Computed values

| compound | space group | theory | remark | energy of mixing from Ca3Ni2O6 and Mg3Ni2O6 in the I4/mmm structure [meV/atom] |
|---|---|---|---|---|
| Ca3Mg3Ni4O12 | Cmmm, No. 65 | DFT (PBEsol) | doubtful: the cell and its end members may not have kept one structure | 17.56 |